Simulation summary

Q: What does DFT (PBEsol) give for Pt2GeSi (#11) (-0.5% biaxial strain in the (001) plane)?
A: The density of states N(E) averaged over approximately E_F ± 0.2 eV is 0.247 states/eV per atom, the strain energy E_s is 0.762 meV/atom and the average in-plane stress (tensile positive) is -1.314 GPa.

Task: estimate the DFT (PBEsol) result for SnZnTe2 (#166) (at 2 GPa).
Answer: density of states N(E) averaged over approximately E_F ± 0.2 eV 0.323 states/eV per atom and mean Fermi speed 8.403 10⁵ m/s

Q: What does DFT-LDA give for Ga2AsBi (#115)?
A: The density of states N(E) averaged over approximately E_F ± 0.2 eV is 0.425 states/eV per atom.

Task: estimate the DFT (PBEsol) result for Ti2AuCuSi4 (P-4m2) (at 10 GPa).
Answer: density of states N(E) averaged over approximately E_F ± 0.2 eV 0.439 states/eV per atom

Task: estimate the DFT (PBE) result for Mo2Pd2NiSi4 (#156).
Answer: density of states N(E) averaged over approximately E_F ± 0.2 eV 0.491 states/eV per atom

Task: estimate the DFT (r2SCAN) result for SiC (#194).
Answer: density of states N(E) averaged over approximately E_F ± 0.2 eV 0.087 states/eV per atom

Task: estimate the LAK result for Ti2O3 (#167) (on the lattice of Fe2O3) (remark: doubtful).
Answer: density of states N(E) averaged over approximately E_F ± 0.2 eV 0.264 states/eV per atom

Q: What does LAK give for Ta2VN3 (#174)?
A: The density of states N(E) averaged over approximately E_F ± 0.2 eV is 0.156 states/eV per atom.

Task: estimate the DFT (PBEsol) result for CoCu (#12).
Answer: density of states N(E) averaged over approximately E_F ± 0.2 eV 0.831 states/eV per atom, mean Fermi speed 3.059 10⁵ m/s, spin polarisation of the electronic states near the Fermi level -59.66 % and maximum local spin moment 1.568 μ_B

Task: estimate the SCAN result for MoSiC2 (P3m1) (+3% uniaxial strain along [0001], other dimensions held).
Answer: density of states N(E) averaged over approximately E_F ± 0.2 eV 0.277 states/eV per atom and mean Fermi speed 3.824 10⁵ m/s

Q: What does DFT (PBE) give for CaHg2Sb2 (I4/mmm) (at 4 GPa)?
A: The density of states N(E) averaged over approximately E_F ± 0.2 eV is 0.456 states/eV per atom.

Q: What does WC give for rock-salt LaAs (Fm-3m) (remark: doubtful)?
A: The density of states N(E) averaged over approximately E_F ± 0.2 eV is 0.113 states/eV per atom.